Simulation summary

[rev-vdW-DF2] reaction Rh(C2H4)2(acac)(g) + 2 (CH3)3CNH2(g) → Rh(s) + 2 CH2CNH(g) + 2 CH2CO(g) + 9/2 C2H6(g), acac: acetylacetonate (remark: this method missed its lab check, putting depositions too far uphill): ΔE_el for the reaction = 4.25 eV, Gibbs free energy change at 200 °C for gaseous reactants and products each at 1 bar = -0.65 eV, Gibbs free energy change at 300 °C for gaseous reactants and products each at 1 bar = -1.55 eV, Gibbs free energy change at 400 °C for gaseous reactants and products each at 1 bar = -2.43 eV
[RPBE//rev-vdW-DF2] the reaction Ru(EtCp)2(g) + 7 N2H4(g) → Ru(s) + 14 HCN(g) + 16 H2(g) (remark: this method missed its lab check, putting depositions too far uphill): ΔE_el for the reaction = 14.73 eV, Gibbs free energy change at 200 °C for gaseous reactants and products each at 1 bar = -4.57 eV, Gibbs free energy change at 300 °C for gaseous reactants and products each at 1 bar = -7.67 eV, Gibbs free energy change at 400 °C for gaseous reactants and products each at 1 bar = -10.82 eV
[RPBE//rev-vdW-DF2] reaction Ir(cod)Cp(g) + 7/6 HCHO(g) → Ir(s) + 17/6 CpH(g) + 7/6 H2O(g), cod: 1,5-cyclooctadiene (remark: this method missed its lab check, putting depositions too far uphill): ΔE_el for the reaction = -0.53 eV, Gibbs free energy change at 200 °C for gaseous reactants and products each at 1 bar = -2.26 eV, Gibbs free energy change at 300 °C for gaseous reactants and products each at 1 bar = -2.59 eV, Gibbs free energy change at 400 °C for gaseous reactants and products each at 1 bar = -2.92 eV
[r2SCAN+rVV10//rev-vdW-DF2] reaction MoCp(CO)2(NO)(g) + 6 O2(g) → Mo(s) + 7 CO2(g) + 5/2 H2(g) + NO(g) (remark: this method missed its lab check, putting depositions too far uphill): ΔE_el for the reaction = -22.52 eV, Gibbs free energy change at 200 °C for gaseous reactants and products each at 1 bar = -24.64 eV, Gibbs free energy change at 300 °C for gaseous reactants and products each at 1 bar = -25.02 eV, Gibbs free energy change at 400 °C for gaseous reactants and products each at 1 bar = -25.41 eV